Relaxed structures from a DFT study of interstitial H near the interface of SiO2 on 4H-SiC(11-20)

They can include metastable forms and reference structures, such as a clean host or a free molecule. Learned potentials proposed many of the starting structures, and made any amorphous part.

A periodic cell (C160H9O114Si212, charge -1), relaxed in HSE06:
495
Lattice="10.6618 10.0772 0 -10.6618 10.0772 0 0.455 0.5969 26.1351" pbc="T T T"
C -2.559 12.191 0.543
C 8.104 12.19 0.543
C -4.247 9.519 0.622
C 6.416 9.518 0.622
Si -7.862 10.227 0.635
Si 2.8 10.226 0.633
C -7.836 12.151 0.597
C 2.826 12.151 0.595
Si 4.571 5.186 0.74
C -6.112 7.074 0.668
C 4.55 7.074 0.668
Si -4.319 7.619 0.677
Si 6.342 7.618 0.679
Si -2.545 10.285 0.732
Si 8.117 10.285 0.732
Si 4.572 15.263 0.739
Si 1.024 2.633 0.781
C 0.935 4.529 0.792
C -4.326 4.594 0.838
Si -0.74 5.35 0.806
C -0.612 7.219 0.751
C -9.584 9.511 0.76
C 1.077 9.512 0.758
Si 1.024 12.71 0.781
Si -4.332 12.802 0.787
Si 6.33 12.801 0.786
C 0.934 14.606 0.794
C -4.326 14.671 0.84
Si -0.74 15.427 0.807
C -0.612 17.296 0.753
Si 1.175 7.668 0.902
Si 1.174 17.745 0.905
Si 0.127 0.168 2.234
Si -1.641 2.726 2.152
C -3.39 7.106 2.231
C 7.271 7.106 2.233
Si -1.614 7.769 2.246
C -6.988 9.613 2.203
C 3.674 9.613 2.199
C -1.647 9.656 2.24
C 9.015 9.655 2.24
Si -5.214 10.223 2.171
Si 0.127 10.245 2.234
Si 5.448 10.222 2.171
Si -6.965 12.742 2.198
Si 3.697 12.741 2.196
Si -1.642 12.804 2.153
Si -1.615 17.846 2.247
C 0.119 2.051 2.269
C 3.684 4.548 2.253
C -1.635 4.617 2.282
Si -3.411 5.222 2.325
Si 1.912 5.159 2.302
Si -6.943 7.71 2.259
Si 3.719 7.71 2.262
C -5.201 12.111 2.268
C 0.119 12.13 2.269
C 5.461 12.11 2.268
C 3.684 14.625 2.252
C -1.635 14.695 2.284
Si 1.912 15.235 2.302
Si -3.412 15.3 2.328
C 1.984 7.029 2.379
C 1.985 17.105 2.382
C -4.305 9.614 3.729
C 6.357 9.614 3.729
C -7.869 12.133 3.746
C 2.793 12.134 3.744
C -2.53 12.163 3.727
C 8.133 12.162 3.727
Si 1.012 2.677 3.802
C -4.313 4.569 3.822
C 1.017 4.557 3.825
Si -0.749 5.211 3.818
Si 4.577 5.199 3.796
C -6.048 7.097 3.779
C -0.745 7.112 3.788
C 4.613 7.097 3.783
Si -4.282 7.73 3.773
Si 1.038 7.717 3.831
Si 6.379 7.729 3.777
C -9.633 9.605 3.768
C 1.027 9.607 3.767
Si -7.861 10.242 3.756
Si 2.801 10.24 3.753
Si -2.535 10.27 3.769
Si 8.127 10.269 3.769
Si -4.312 12.757 3.793
Si 1.012 12.753 3.803
Si 6.35 12.756 3.793
C -4.314 14.647 3.825
C 1.017 14.636 3.827
Si -0.75 15.288 3.819
Si 4.579 15.274 3.792
C -0.744 17.189 3.791
Si 1.037 17.793 3.833
Si 0.134 0.163 5.312
C 0.127 2.051 5.326
Si -1.644 2.69 5.298
C -1.643 4.577 5.335
C 3.688 4.572 5.324
Si -3.417 5.206 5.343
Si 1.914 5.2 5.346
C -3.407 7.102 5.311
C 1.923 7.095 5.345
C 7.255 7.103 5.316
Si -6.959 7.72 5.313
Si -1.638 7.732 5.322
Si 3.702 7.721 5.327
C -6.972 9.609 5.293
C -1.649 9.623 5.302
C 3.689 9.612 5.286
C 9.017 9.622 5.301
Si -5.199 10.242 5.289
Si 0.134 10.242 5.316
Si 5.463 10.241 5.291
C -5.2 12.134 5.319
C 0.126 12.134 5.327
C 5.463 12.135 5.32
Si -6.977 12.76 5.299
Si -1.645 12.768 5.299
Si 3.684 12.759 5.298
C 3.689 14.65 5.321
C -1.644 14.656 5.337
Si -3.42 15.285 5.347
Si 1.916 15.278 5.346
Si -1.639 17.808 5.324
C 1.926 17.174 5.351
C -6.073 7.097 6.842
C -0.75 7.103 6.849
Si -4.298 7.725 6.847
C -9.639 9.612 6.85
C -4.312 9.613 6.829
C 6.361 9.616 6.828
Si -7.862 10.242 6.838
Si -2.536 10.247 6.843
Si 8.13 10.247 6.842
Si 2.804 10.251 6.831
C -7.866 12.133 6.833
C -2.538 12.142 6.837
C 2.792 12.145 6.829
C 8.128 12.142 6.838
Si 1.017 2.679 6.863
C -4.305 4.576 6.868
C 1.02 4.558 6.867
Si -0.748 5.207 6.865
Si 4.577 5.218 6.865
C 4.579 7.106 6.859
Si 1.028 7.719 6.867
Si 6.349 7.725 6.852
C 1.022 9.614 6.85
Si -4.313 12.764 6.859
Si 1.018 12.764 6.865
Si 6.351 12.764 6.859
C -4.31 14.652 6.871
C 1.024 14.653 6.873
Si -0.749 15.286 6.866
Si 4.581 15.279 6.86
C -0.742 17.182 6.853
Si 1.032 17.801 6.872
C 3.711 9.647 8.333
C 0.128 2.06 8.404
Si -1.646 2.691 8.385
C -1.637 4.578 8.393
C 3.691 4.566 8.39
Si -3.41 5.21 8.398
Si 1.913 5.198 8.398
C -3.405 7.104 8.378
C 1.899 7.066 8.361
C 7.26 7.102 8.377
Si -6.963 7.721 8.376
Si -1.623 7.727 8.395
Si 3.661 7.753 8.436
C -6.975 9.609 8.374
C -1.652 9.617 8.373
C 9.017 9.617 8.378
Si -5.2 10.243 8.375
Si 0.123 10.254 8.391
Si 5.466 10.252 8.368
C -5.202 12.135 8.392
C 0.125 12.148 8.399
C 5.465 12.147 8.393
Si 3.677 12.749 8.384
Si -6.979 12.761 8.375
Si -1.646 12.766 8.384
C 3.692 14.646 8.39
C -1.639 14.654 8.391
Si -3.414 15.285 8.399
Si 1.919 15.279 8.407
C 1.924 17.177 8.399
Si -1.635 17.805 8.386
Si 0.129 20.324 8.39
Si 1.015 2.689 9.948
C -4.297 4.579 9.932
C 1.031 4.57 9.942
Si -0.736 5.222 9.921
Si 4.593 5.199 9.924
C -6.066 7.095 9.896
C -0.718 7.111 9.917
C 4.634 7.067 9.896
Si -4.29 7.725 9.911
Si 6.372 7.723 9.911
Si 1.105 7.756 9.929
H 2.806 8.378 9.912
C -9.646 9.618 9.928
C -4.315 9.615 9.913
C 6.347 9.618 9.914
C 0.969 9.652 9.93
Si -7.87 10.24 9.913
Si -2.536 10.243 9.915
Si 2.794 10.158 9.916
Si 8.121 10.247 9.914
C -7.874 12.13 9.899
C -2.539 12.138 9.92
C 2.788 12.112 9.9
C 8.123 12.142 9.92
Si -4.313 12.759 9.934
Si 1.025 12.753 9.948
Si 6.347 12.768 9.935
C -4.295 14.64 9.932
C 1.031 14.649 9.941
Si -0.741 15.283 9.92
Si 4.587 15.277 9.924
C -0.734 17.179 9.916
Si 1.035 17.804 9.929
C -3.375 7.106 11.437
C 7.289 7.104 11.438
Si -6.954 7.711 11.422
Si -1.597 7.734 11.446
Si 3.668 7.745 11.361
C -6.982 9.6 11.448
C 9.01 9.622 11.447
Si -5.218 10.25 11.447
Si 3.663 12.744 11.421
Si -6.993 12.758 11.428
C -1.627 14.657 11.45
C 0.112 2.077 11.508
Si -1.657 2.693 11.456
C -1.624 4.58 11.45
C 3.697 4.556 11.456
Si -3.399 5.21 11.46
Si 1.927 5.204 11.481
C 1.91 7.072 11.493
C -1.661 9.622 11.453
C 3.702 9.64 11.499
Si 0.113 10.265 11.469
Si 5.447 10.26 11.458
C -5.217 12.14 11.475
C 0.109 12.164 11.513
C 5.451 12.152 11.475
Si -1.658 12.769 11.457
C 3.698 14.635 11.456
Si -3.404 15.285 11.458
Si 1.933 15.283 11.472
C 1.934 17.179 11.455
Si -1.609 17.812 11.453
Si 0.121 20.335 11.468
C -6.008 7.035 12.891
C 4.643 7.045 12.873
Si -4.274 7.741 12.944
Si 6.373 7.74 12.938
C -7.928 12.109 12.905
C 2.73 12.121 12.912
C -4.28 4.573 13.014
Si -0.709 5.232 12.963
Si 4.596 5.176 12.99
C -0.711 7.114 13.001
Si 1.073 7.741 13.01
C -4.359 9.63 12.981
C 0.999 9.622 13.002
C 6.316 9.633 12.983
Si -7.895 10.232 12.98
Si -2.579 10.227 12.979
Si 2.768 10.241 12.996
Si 8.087 10.226 12.978
C -2.581 12.126 12.988
C 8.087 12.125 12.988
Si -4.334 12.768 13.027
Si 6.332 12.766 13.027
C -4.285 14.65 13.011
C 1.082 14.703 13.045
Si 4.6 15.234 12.995
Si -0.71 15.31 12.959
C -0.703 17.192 12.994
Si 1.076 17.821 13.003
C 1.001 19.697 13.002
Si 1.015 2.72 13.059
C 1.079 4.609 13.052
Si 1.015 12.805 13.058
Si -1.684 2.733 14.432
Si -6.799 7.685 14.385
Si 3.861 7.688 14.37
Si -7.093 12.678 14.422
Si 3.57 12.677 14.424
Si -1.686 12.811 14.431
C -1.626 4.612 14.471
Si -3.376 5.306 14.488
C -3.402 7.166 14.495
C 2.078 7.212 14.533
C 7.262 7.165 14.489
Si -1.641 7.705 14.516
C -6.946 9.526 14.476
C 3.711 9.531 14.492
C -1.675 9.561 14.461
C 8.992 9.558 14.457
Si 0.036 10.219 14.498
Si 10.698 10.217 14.502
C -1.626 14.692 14.466
Si -3.379 15.384 14.483
C 2.08 17.288 14.524
Si -1.642 17.78 14.511
C 0.059 2.036 14.588
C 3.725 4.502 14.578
Si 1.993 5.332 14.589
Si -5.218 10.226 14.564
Si 5.445 10.225 14.564
C -5.307 12.123 14.555
C 0.057 12.119 14.587
C 5.358 12.124 14.554
C 3.727 14.581 14.581
Si 1.994 15.408 14.586
H -2.167 9.939 15.364
H 8.496 9.934 15.359
H -7.784 12.166 15.622
H 2.884 12.171 15.63
O -5.904 7.275 15.726
O 4.759 7.274 15.716
O 0.961 5.067 15.819
O -0.968 6.926 15.844
O -7.604 9.485 15.783
O -4.465 9.474 15.821
O 0.567 9.47 15.85
O 3.068 9.479 15.807
O 6.202 9.474 15.821
O -4.231 15.09 15.847
O 0.962 15.144 15.814
O -0.962 17.005 15.837
O -4.231 5.018 15.852
Si -0.644 5.321 15.899
O -5.186 12.774 15.85
O 5.482 12.775 15.85
Si -0.645 15.398 15.895
Si 1.788 18.491 15.946
O 0.563 19.544 15.854
O 0.336 2.438 15.975
Si -4.369 7.83 15.959
Si 6.291 7.829 15.954
Si 1.792 8.415 15.952
O -2.208 12.428 15.957
O 8.457 12.423 15.957
O 0.333 12.518 15.975
Si -5.673 14.361 15.971
Si 4.992 14.36 15.974
Si -0.973 2.819 16.926
Si -0.976 12.899 16.926
O -1.056 4.435 17.206
O -1.056 14.515 17.203
O 1.671 17.707 17.344
O 4.366 4.596 17.417
O -3.735 7.511 17.425
O 6.927 7.507 17.421
O 1.66 7.631 17.351
O 4.364 14.673 17.418
O -0.973 2.092 18.334
O -0.977 12.171 18.334
Si 1.716 7.805 18.947
Si -3.512 8.131 18.914
Si 7.151 8.128 18.909
Si 1.719 17.88 18.942
O -2.071 8.881 18.986
O 8.591 8.88 18.983
Si -6.115 14.356 18.978
Si 4.547 14.356 18.98
O -7.371 8.047 19.24
O 3.288 8.047 19.241
O -4.82 9.059 19.16
O 5.842 9.054 19.158
O -6.652 12.888 19.292
O 4.001 12.891 19.294
O 0.611 18.994 19.346
O 0.611 8.922 19.354
O -4.558 14.414 19.376
O 6.105 14.407 19.373
O -6.96 10.439 19.632
O 3.707 10.441 19.628
O 1.384 6.484 19.831
O 1.387 16.557 19.825
Si -1.342 2.132 19.9
O 3.72 5.317 19.871
Si -6.268 9.031 19.868
Si 4.395 9.031 19.866
Si -1.344 12.212 19.899
O 3.727 15.4 19.872
Si -0.841 9.223 20.003
Si -0.84 19.298 20
O -3.476 7.084 20.137
O 7.19 7.082 20.133
O -2.892 12.558 20.142
O 7.772 12.555 20.143
O 1.721 2.013 20.268
Si -7.353 11.832 20.257
Si 3.307 11.83 20.258
O 1.719 12.082 20.27
O -0.984 10.758 20.447
O 9.682 10.754 20.445
O -0.489 3.214 20.735
O -0.488 13.293 20.733
Si -3.788 13.788 20.653
Si 6.874 13.785 20.652
Si 2.455 5.717 20.782
Si 2.458 15.793 20.78
Si 0.992 2.998 21.318
O -2.93 4.882 21.333
Si 0.992 13.073 21.317
O -2.928 14.96 21.334
O 1.737 4.423 21.408
O -0.938 8.438 21.402
O -6.079 8.664 21.428
O 4.584 8.666 21.427
O 1.742 14.497 21.401
O -0.933 18.514 21.4
Si -3.492 6.367 21.584
Si -3.49 16.446 21.582
O -6.925 11.869 21.81
O 3.737 11.866 21.81
O -4.837 13.323 21.765
O 5.824 13.32 21.764
O 3.02 6.621 22.006
O 3.017 16.698 22.005
O -5.008 6.38 22.162
O 5.656 6.382 22.159
Si -6.261 7.378 22.389
Si 4.403 7.379 22.388
O -2.556 7.024 22.722
Si -5.649 12.296 22.683
Si 5.012 12.293 22.683
O -2.554 17.103 22.72
O 1.016 2.325 22.798
Si -1.675 8.369 22.828
O 1.015 12.404 22.798
Si -1.671 18.447 22.827
O -4.75 11.017 23.016
O 5.913 11.015 23.016
O -2.67 9.59 23.154
O 7.997 9.592 23.151
O -6.273 7.885 23.918
O 4.392 7.885 23.917
O -0.535 8.284 23.98
Si -3.461 10.748 23.953
Si 7.202 10.748 23.952
O -2.573 12.106 23.963
O 8.09 12.105 23.963
O -6.127 12.99 24.047
O 4.534 12.989 24.046
O -0.532 18.362 23.979
O -0.617 3.773 24.078
O -0.618 13.851 24.078
Si 0.863 3.141 24.183
Si 0.862 13.219 24.183
O 2.228 4.024 24.366
O 2.227 14.103 24.366
O -3.063 4.557 24.466
O -3.064 14.635 24.467
Si -2.009 3.304 24.782
Si -2.01 13.382 24.782
Si 3.642 3.665 25.143
Si 3.642 13.742 25.142
Si -6.705 8.343 25.394
Si 3.958 8.343 25.393
Si -0.362 8.976 25.424
O -4.178 10.473 25.406
O 6.486 10.472 25.405
Si -0.361 19.052 25.424
Si -2.891 5.786 25.536
O -3.214 7.405 25.486
O 7.449 7.405 25.488
O -6.792 9.98 25.498
O 3.87 9.98 25.495
O -1.516 10.107 25.547
O 9.147 10.107 25.547
Si -2.891 15.864 25.538
O 0.77 2.45 25.647
O 4.322 5.089 25.555
O 0.962 9.951 25.552
O 0.768 12.529 25.647
O 4.322 15.166 25.554
O 0.964 20.027 25.553
O -1.284 5.642 25.707
O 2.47 7.741 25.717
O -1.283 15.718 25.709
O 2.47 17.817 25.721
H -4.646 12.967 25.753
H 6.017 12.965 25.752
H 1.914 5.525 26.057
H 1.913 15.602 26.058
